DFT results

RPBE//rev-vdW-DF2 gives the reaction 4 Al3Ti(s) + TiCpCl3(g) → AlCl3(s) + 5 TiC(s) + 11 Al(s) + 5/2 H2(g) (remark: this method missed its lab check, putting depositions too far uphill) an electronic reaction energy of -0.42 eV, a reaction free energy with each gas at 1 bar (200 °C) of -1.65 eV, a reaction free energy with each gas at 1 bar (300 °C) of -1.77 eV and a reaction free energy with each gas at 1 bar (400 °C) of -1.90 eV.

optB88-vdW//rev-vdW-DF2 gives the reaction Ir(C2H4)2Cp(g) + 5/2 HCHO(g) → Ir(s) + 9/2 C2H4(g) + 5/2 CO(g) (remark: this method missed its lab check, putting depositions too far uphill) an electronic reaction energy of 0.59 eV, a reaction free energy with each gas at 1 bar (200 °C) of -2.29 eV, a reaction free energy with each gas at 1 bar (300 °C) of -2.85 eV and a reaction free energy with each gas at 1 bar (400 °C) of -3.41 eV.

rev-vdW-DF2 gives the reaction 1/2 [Cu(iPr-amd)]2(g) + 7/2 [Al(CH3)2Cl]2(g) + 7/2 H2(g) → CuAl2(s) + Al(iPr-amd)(CH3)2(g) + 4 Al(CH3)3(g) + 7 HCl(g) (iPr-amd: N,N'-diisopropylacetamidinate) (remark: this method missed its lab check, putting depositions too far uphill) an electronic reaction energy of 10.31 eV, a reaction free energy with each gas at 1 bar (200 °C) of 6.39 eV, a reaction free energy with each gas at 1 bar (300 °C) of 5.62 eV and a reaction free energy with each gas at 1 bar (400 °C) of 4.87 eV.

RPBE//rev-vdW-DF2 gives the reaction IrF6(g) + 7 AlI3(g) → IrAl(s) + 6 AlFI2(g) + 9/2 I2(g) (remark: this method missed its lab check, putting depositions too far uphill) an electronic reaction energy of -6.45 eV, a reaction free energy with each gas at 1 bar (200 °C) of -8.25 eV, a reaction free energy with each gas at 1 bar (300 °C) of -8.61 eV and a reaction free energy with each gas at 1 bar (400 °C) of -8.97 eV.

rev-vdW-DF2 predicts that the reaction Ru(dmbd)(CO)3(g) + 15 O3(g) → Ru(s) + 9 CO2(g) + 5 H2(g) + 15 O2(g) (dmbd: 2,3-dimethylbutadiene) (remark: this method missed its lab check, putting depositions too far uphill) has an electronic reaction energy of -49.42 eV, a reaction free energy with each gas at 1 bar (200 °C) of -58.18 eV, a reaction free energy with each gas at 1 bar (300 °C) of -59.88 eV and a reaction free energy with each gas at 1 bar (400 °C) of -61.56 eV.

rev-vdW-DF2 gives the reaction NbCp(CO)4(g) + 2 SiHCl3(g) + 17/6 H2(g) → NbSi2(s) + 5/3 CH3CCH(g) + 4 CO(g) + 6 HCl(g) (remark: this method missed its lab check, putting depositions too far uphill) an electronic reaction energy of 8.94 eV, a reaction free energy with each gas at 1 bar (200 °C) of 4.47 eV, a reaction free energy with each gas at 1 bar (300 °C) of 3.58 eV and a reaction free energy with each gas at 1 bar (400 °C) of 2.71 eV.

rev-vdW-DF2 gives the reaction MoH2Cp2(g) + 10 O2(g) → Mo(s) + 10 CO2(g) + 6 H2(g) (remark: this method missed its lab check, putting depositions too far uphill) an electronic reaction energy of -40.46 eV, a reaction free energy with each gas at 1 bar (200 °C) of -43.71 eV, a reaction free energy with each gas at 1 bar (300 °C) of -44.26 eV and a reaction free energy with each gas at 1 bar (400 °C) of -44.83 eV.

optB88-vdW//rev-vdW-DF2 gives the reaction 13/2 CoSi(s) + Co(CO)3(NO)(g) → 15/4 Co2Si(s) + 1/4 Si3N4(s) + 2 SiO2(s) + 3 C(s) (remark: this method missed its lab check, putting depositions too far uphill) an electronic reaction energy of -12.88 eV, a reaction free energy with each gas at 1 bar (200 °C) of -11.16 eV, a reaction free energy with each gas at 1 bar (300 °C) of -10.83 eV and a reaction free energy with each gas at 1 bar (400 °C) of -10.49 eV.

RPBE//rev-vdW-DF2 predicts that the reaction Co(Me-amd)2(g) + Al(CH3)3(g) → CoAl(s) + 2 CH3CN(g) + 5/2 C2H4(g) + 2 HCN(g) + 9/2 H2(g) (Me-amd: N,N'-dimethylacetamidinate) (remark: this method missed its lab check, putting depositions too far uphill) has an electronic reaction energy of 3.97 eV, a reaction free energy with each gas at 1 bar (200 °C) of -2.75 eV, a reaction free energy with each gas at 1 bar (300 °C) of -3.90 eV and a reaction free energy with each gas at 1 bar (400 °C) of -5.05 eV.

r2SCAN+rVV10//rev-vdW-DF2 predicts that the reaction Ti(C6H6)2(g) + 3/2 [AlCl3]2(g) + 9/2 H2(g) → Al3Ti(s) + 2 C6H6(g) + 9 HCl(g) (remark: this method missed its lab check, putting depositions too far uphill) has an electronic reaction energy of 9.98 eV, a reaction free energy with each gas at 1 bar (200 °C) of 7.21 eV, a reaction free energy with each gas at 1 bar (300 °C) of 6.63 eV and a reaction free energy with each gas at 1 bar (400 °C) of 6.06 eV.

r2SCAN+rVV10//rev-vdW-DF2 predicts that the reaction Rh(C2H4)2(acac)(g) + 3 Zn(C2H5)2(g) → Rh(s) + 3 Zn(g) + 19/2 C2H4(g) + 2 CO(g) + 7/2 H2(g) (acac: acetylacetonate) (remark: this method missed its lab check, putting depositions too far uphill) has an electronic reaction energy of 12.21 eV, a reaction free energy with each gas at 1 bar (200 °C) of 1.86 eV, a reaction free energy with each gas at 1 bar (300 °C) of -0.02 eV and a reaction free energy with each gas at 1 bar (400 °C) of -1.89 eV.

rev-vdW-DF2 gives the reaction 23 Mo(s) + Mo(C6H6)2(g) → 12 Mo2C(s) + 6 H2(g) (remark: this method missed its lab check, putting depositions too far uphill) an electronic reaction energy of -8.57 eV, a reaction free energy with each gas at 1 bar (200 °C) of -12.93 eV, a reaction free energy with each gas at 1 bar (300 °C) of -13.50 eV and a reaction free energy with each gas at 1 bar (400 °C) of -14.12 eV.

rev-vdW-DF2 gives the reaction 3/2 RhSi(s) + Rh(C2H4)2Cp(g) → 1/2 Rh5Si3(s) + 23/4 C(s) + 13/4 CH4(g) (remark: this method missed its lab check, putting depositions too far uphill) an electronic reaction energy of -5.26 eV, a reaction free energy with each gas at 1 bar (200 °C) of -6.59 eV, a reaction free energy with each gas at 1 bar (300 °C) of -6.85 eV and a reaction free energy with each gas at 1 bar (400 °C) of -7.08 eV.

RPBE//rev-vdW-DF2 gives the reaction Co(iPr-dad)2(g) + 1/3 Si3H8(g) → CoSi(s) + 2 CH3CH(CH3)NCCHNC(CH3)CH3(g) + 10/3 H2(g) (iPr-dad: 1,4-diisopropyl-1,4-diazabutadiene) (remark: this method missed its lab check, putting depositions too far uphill) an electronic reaction energy of 1.26 eV, a reaction free energy with each gas at 1 bar (200 °C) of -2.18 eV, a reaction free energy with each gas at 1 bar (300 °C) of -2.78 eV and a reaction free energy with each gas at 1 bar (400 °C) of -3.38 eV.

RPBE//rev-vdW-DF2 predicts that the reaction Pt(CH3)2(cod)(g) + 2 SiH2Cl2(g) → PtSi(s) + CH2CHCCH(g) + SiCl2(g) + 2 C2H2(g) + 3 H2(g) + 2 CH3(g) + 2 HCl(g) (cod: 1,5-cyclooctadiene) (remark: this method missed its lab check, putting depositions too far uphill) has an electronic reaction energy of 11.16 eV, a reaction free energy with each gas at 1 bar (200 °C) of 4.18 eV, a reaction free energy with each gas at 1 bar (300 °C) of 2.95 eV and a reaction free energy with each gas at 1 bar (400 °C) of 1.70 eV.

r2SCAN+rVV10//rev-vdW-DF2 gives the reaction 3 RhCp(CO)2(g) + 4 SiH4(g) → Rh3Si4(s) + 3 CpH(g) + 6 CO(g) + 13/2 H2(g) (remark: this method missed its lab check, putting depositions too far uphill) an electronic reaction energy of -1.50 eV, a reaction free energy with each gas at 1 bar (200 °C) of -6.83 eV, a reaction free energy with each gas at 1 bar (300 °C) of -7.86 eV and a reaction free energy with each gas at 1 bar (400 °C) of -8.89 eV.

RPBE//rev-vdW-DF2 gives the reaction 2 RuCl4(g) + 17 SiH2Cl2(g) → Ru2Si3(s) + 14 SiHCl3(g) + 10 H2(g) (remark: this method missed its lab check, putting depositions too far uphill) an electronic reaction energy of -12.20 eV, a reaction free energy with each gas at 1 bar (200 °C) of -13.96 eV, a reaction free energy with each gas at 1 bar (300 °C) of -14.25 eV and a reaction free energy with each gas at 1 bar (400 °C) of -14.57 eV.

rev-vdW-DF2 predicts that the reaction 5 PtSi(s) + Pt(PF3)4(g) → 2 Pt2Si(s) + 2 PtP2(s) + 3 SiF4(g) (remark: this method missed its lab check, putting depositions too far uphill) has an electronic reaction energy of -10.28 eV, a reaction free energy with each gas at 1 bar (200 °C) of -11.28 eV, a reaction free energy with each gas at 1 bar (300 °C) of -11.47 eV and a reaction free energy with each gas at 1 bar (400 °C) of -11.65 eV.

r2SCAN+rVV10//rev-vdW-DF2 gives the reaction NiCp2(g) + 2 SiH4(g) → NiSi2(s) + 1/2 CpH(g) + 15/4 C2H4(g) (remark: this method missed its lab check, putting depositions too far uphill) an electronic reaction energy of -2.30 eV, a reaction free energy with each gas at 1 bar (200 °C) of -2.88 eV, a reaction free energy with each gas at 1 bar (300 °C) of -3.09 eV and a reaction free energy with each gas at 1 bar (400 °C) of -3.30 eV.

rev-vdW-DF2 predicts that the reaction 3 Al(CH3CH(CH2)CH3)3(g) + TaCp(CO)4(g) → Al3Ta(s) + CpH(g) + 4 CH3CH(CH3)CH3(g) + 5 CH3C(CH2)CH3(g) + 4 CO(g) (remark: this method missed its lab check, putting depositions too far uphill) has an electronic reaction energy of 3.40 eV, a reaction free energy with each gas at 1 bar (200 °C) of -4.17 eV, a reaction free energy with each gas at 1 bar (300 °C) of -5.63 eV and a reaction free energy with each gas at 1 bar (400 °C) of -7.07 eV.

r2SCAN+rVV10//rev-vdW-DF2 predicts that the reaction Ta((CH3)3CN)(N(CH3)2)3(g) + 3 SiH2Cl2(g) → TaSi2(s) + CH3C(CH2)CH3(g) + 2 CH3NCH2(g) + SiCl2(g) + 2 HCN(g) + 9/2 H2(g) + 4 HCl(g) (remark: this method missed its lab check, putting depositions too far uphill) has an electronic reaction energy of 12.25 eV, a reaction free energy with each gas at 1 bar (200 °C) of 4.08 eV, a reaction free energy with each gas at 1 bar (300 °C) of 2.64 eV and a reaction free energy with each gas at 1 bar (400 °C) of 1.19 eV.

optB88-vdW//rev-vdW-DF2 gives the reaction Mo(C6H6)2(g) + 2 SiH4(g) → MoSi2(s) + 2 C6H6(g) + 4 H2(g) (remark: this method missed its lab check, putting depositions too far uphill) an electronic reaction energy of -2.97 eV, a reaction free energy with each gas at 1 bar (200 °C) of -4.73 eV, a reaction free energy with each gas at 1 bar (300 °C) of -5.08 eV and a reaction free energy with each gas at 1 bar (400 °C) of -5.43 eV.

rev-vdW-DF2 predicts that the reaction 2 WOF4(g) + 3 SiHCl3(g) + 3 H2(g) → W(s) + WO2F2(g) + 3 SiF2(g) + 9 HCl(g) (remark: this method missed its lab check, putting depositions too far uphill) has an electronic reaction energy of 7.36 eV, a reaction free energy with each gas at 1 bar (200 °C) of 3.41 eV, a reaction free energy with each gas at 1 bar (300 °C) of 2.63 eV and a reaction free energy with each gas at 1 bar (400 °C) of 1.85 eV.

optB88-vdW//rev-vdW-DF2 predicts that the reaction 5 PtSi(s) + Pt(acac)2(g) → 3 Pt2Si(s) + 2 SiO2(s) + 13/2 C(s) + 7/2 CH4(g) (acac: acetylacetonate) (remark: this method missed its lab check, putting depositions too far uphill) has an electronic reaction energy of -13.81 eV, a reaction free energy with each gas at 1 bar (200 °C) of -14.85 eV, a reaction free energy with each gas at 1 bar (300 °C) of -15.02 eV and a reaction free energy with each gas at 1 bar (400 °C) of -15.18 eV.